Calculated properties

## AlN [P63mc], interstitial He atom at the (10-10) inversion domain boundary (IDB* structure), charge 0
HSE06 on r²SCAN geometries results
remark: not checked against measurements
segregation energy for the most stable site in the planar fault, with negative values meaning binding: -0.302 eV

## Pt [Fm-3m], Bi substituting for Pt at the unstable stacking fault for 1/6[11-2] slip on (111)
RPBE on r²SCAN geometries results
remark: not checked against measurements
ΔE_seg (site adjacent to the fault plane, nearest position, negative = segregation favored): -0.332 eV